According to rev-vdW-DF2, the point defect Se_Cu in Cu2SrO2 [Fddd] (1 of 12 replaced) (remark: doubtful: it includes the strain energy of another functional's geometry) has a substitution energy E_sub of 0.9 eV.

According to r2SCAN, the (010) surface of Ni4InSb [Cmcm] (8.7 Å film) has an avg. NN distance rNN of 2.489 Å, a slab thickness between the outermost nuclei of 7.743 Å and a separation of the closest pair of atoms of 2.393 Å.

According to r2SCAN, the point defect Ni_Co (next to 8 Co) in GaCo3 [Fm-3m] (1 of 24 replaced) has a substitution energy E_sub of 0.0 eV.

According to HSE06, the (110) Co7Rh3 surface [Amm2] (5.8-Å-thick slab) has an E_vac − EF of 4.4 eV.

According to OFR2, W3Nb2Ta [P4/mmm] (remark: doubtful: it includes the strain energy of another functional's geometry) has a formation energy of -0.1 eV per atom.

According to r2SCAN+D4, the point defect As_Al⁰ (site 2 of 2) in Al3In2P2As3 [C2] (30-atom host supercell) has a calculated widest band gap in the vicinity of the Fermi level of 0.716 eV and a calculated energy gap between occupied and unoccupied states of 0.716 eV.

According to LDA, a free-standing 2D crystal of Bi2Sb4SeTe8 (remark: doubtful) has an IP of 5.3 eV.

According to GFN1-xTB (tight binding), SnSi7Ge8 [P3m1] has an arithmetic mean of the Voigt and Reuss shear moduli of 35.22 GPa, a Young's modulus (Voigt–Reuss–Hill average) of 91.34 GPa, a c11 of 128.0 GPa, a c12 of 53.69 GPa and a c13 of 41.10 GPa.

According to r2SCAN, trirutile-type Ta2NiO6 has a lattice parameter a of 4.731 Å and a unit-cell edge length c of 9.101 Å. Experimentally, it has a = 4.722, c = 9.15 Å (trirutile).

At the PET-OMAD-S (machine-learned potential) level, the point defect I_Te (site 3 of 3) in Sc5GeTe5 [P-1] (1 of 15 replaced) shows a substitution energy E_sub of 0.3 eV.

According to vdW-DF2, Sn2PtSe6 [C2/m] (remark: doubtful: it includes the strain energy of another functional's geometry) has a formation energy of -0.2 eV per atom.

At the HSEsol level, the point defect Mn_Ru in RuO2 [P4_2/mnm] (1 of 8 replaced) (remark: doubtful: the cells may be in different spin or electronic states, so their differences needn't come from the stated change) shows a density of electronic states g(E) within roughly 0.4 eV on either side of the Fermi level of 0.031 states/eV per atom and a net spin magnetic moment per cell of 1 μB.

According to HSE06, a (010) surface slab of InTi4 (~8 Å slab cut parallel to {001} of the tetragonal parent structure, with Tl occupying the outermost In sites) has a magnetic moment of 0.5 Bohr magnetons per atom.

According to r2SCAN, the point defect Ti_Fe⁰ in IrFeTi2 [Fm-3m] (32-atom host supercell) has a density of electronic states g(E) within roughly 0.4 eV on either side of the Fermi level of 0.564 states/eV per atom, a spin polarisation in the vicinity of the Fermi level of 25.12 %, a net spin magnetic moment per cell of 8.024 μB and a maximum local spin moment of 1.926 μB.

At the LC-ωPBE level, the point defect V_As⁰ (site 2 of 4) in GaIn5P2As4 [P3m1] (48-atom host supercell) shows a calculated widest band gap in the vicinity of the Fermi level of 2.664 eV, a calculated energy gap between occupied and unoccupied states of 2.664 eV, a net spin magnetic moment per cell of 1 μB and a maximum local spin moment of 0.088 μB.

At the optB88-vdW level, the (100) RuPdSrGe2 surface [I-4m2] (6.3-Å-thick slab) (remark: doubtful: it includes the strain energy of another functional's geometry) shows a surface formation energy of 1.3 J m-2.

According to PBEsol, a neutral Te interstitial in Pb2SnSeTe2 [P3m1] (24-atom cell, from the pure elements) has a defect formation energy of 2.6 eV.

At the r2SCAN+rVV10 level, the point defect As_S (site 2 of 6) in SnMo3S6Se2 [P3m1] (1 of 18 replaced) shows a lattice parameter a of 3.325 Å, a unit-cell edge length c of 24.63 Å, an avg. dopant–NN distance (3 neighbors) of 2.551 Å and a relative change in mean atomic volume of -0.527 %.

At the LDA level, the (001) AlZr4 surface [I4/m] (8.5-Å-thick slab) (remark: doubtful: it includes the strain energy of another functional's geometry) shows a surface formation energy of 1.8 J m-2.

According to r2SCAN, the point defect Ni_Se⁰ (site 3 of 3) in a sheet of Ni2Se3S (36-atom host supercell) has an E_vac − EF of 5.3 eV.

According to revPBE0, Zn3Hg2Se2S2Te [Pm] has a calculated energy band gap of 1.4 eV.

According to PET-OMAD-S (machine-learned potential), ZnCd2MgTeS3 [Cm] has a mean atomic volume of 25 Å^3/atom.

At the LDA level, the (101) surface of Sr2Pd [I4/mcm] (5.1 Å film) shows an E_vac − EF of 1.7 eV.

At the r2SCAN+SOC level, the (11-20) YSeF surface [P6_3/mmc] (9.9-Å-thick slab) shows a surface formation energy of 0.8 J m-2.

According to r2SCAN+D3(BJ), SnW4S10 [Cm] has a mean atomic volume of 19 Å^3/atom.

At the r2SCAN level, the point defect Nb_Ta in PtCo5MoTa [Amm2] (1 of 4 replaced) shows a density of electronic states g(E) within roughly 0.4 eV on either side of the Fermi level of 0.650 states/eV per atom, a spin polarisation in the vicinity of the Fermi level of -13.45 %, a net spin magnetic moment per cell of 16.2 μB and a maximum local spin moment of 1.181 μB.

At the LAK level, the point defect V_Yb⁰ in cubic Laves phase Fe2Yb [Fd-3m] (24-atom host supercell) (remark: 4f moments left out) shows a spin polarisation in the vicinity of the Fermi level of -70.35 %, a net spin magnetic moment per cell of 38.8 μB and a maximum local spin moment of 2.799 μB.

At the HSE06 level, the point defect Zn_Cu in CuRh2Si [Fm-3m] (1 of 8 replaced) shows a substitution energy E_sub of -0.9 eV.

According to optB88-vdW, the point defect P_Se in LaSrAsSe [R3m] (1 of 7 replaced) (remark: doubtful) has a net spin magnetic moment per cell of 0.183 μB and a maximum local spin moment of 0.025 μB.

At the HSE06 level, the (11-20) surface of RbMgRhCl6 [P312] (9.4 Å film) shows an electron affinity of 5.2 eV.

At the HSE06 level, the point defect Ga_Fe (site 1 of 2) in Fe3O4 [Amm2] (1 of 18 replaced) (remark: doubtful: the cell isn't fully relaxed) shows a substitution energy E_sub of -1.0 eV.

At the rev-vdW-DF2 level, the (001) CuAu4 surface [I4/mmm] (9.7-Å-thick slab) shows a density of electronic states g(E) within roughly 0.2 eV on either side of the Fermi level of 0.279 states/eV per atom.